Calculated properties

## the aqueous equilibrium [TiO(OH)4]²⁻ + H4SiO4 ⇌ [Ti(H3SiO4)(OH)5]²⁻, ligand, in any protonation state: silicate
r2SCAN-D4/SMD//B3LYP-D4 with 12 explicit outer waters results
remark: not checked against measurements, and ωB97M-V/SMD's mean absolute error on binding constants is 1.8 log units
logarithm of the equilibrium constant (log_10 K) at 25 °C: 3.7